Calculated properties

tetragonal CaIr₂Ge₂ [#139] was studied in r2SCAN, where its average volume per atom equals 17.9 Å3/atom.
Within r²SCAN+rVV10, trigonal MgGe₂Te₃ [#164] is found to have an average volume per atom of 26.4 Å3/atom.